compound	case	method	remark	result
otherwise H-covered Si(111)	band of the Si-Ge stretch of GeH3 bonded to Si (mixed with the motion of the slab's own bonds; one mode per cell) at the reacting site after the step GeH4(g) → GeH3* + H* (at two neighbouring top atoms (bare Si and bare Si)), 1.2 nm² cell	DFT-PBEsol	not checked against measurements; the product may have lower forms; less sure, as it couples to atoms that were held; rough, from few k-points	IR intensity per cell summed over both in-plane directions 0.0 km/mol
α-quartz SiO2(0001) with 9.7 F per nm²	band of the Si-F stretch of F bonded to Si (the higher in wavenumber of 2 such; one mode per cell), 1.4 nm² cell	rev-vdW-DF2	not checked against measurements	infrared intensity I_⊥ (per cell, field perpendicular to the surface plane) 470 km/mol